{"compound": "SiSn", "space_group": "P63mc", "method": "GGA-PBEsol", "ΔE relative to P-3m1 [meV/atom]": -76.34}
{"compound": "cubic bismuth monotelluride", "space_group": "Fm-3m, No. 225", "method": "LDA", "remark": "doubtful: it includes the strain energy of another functional's geometry", "ΔE relative to P-3m1 [meV/atom]": 106.4}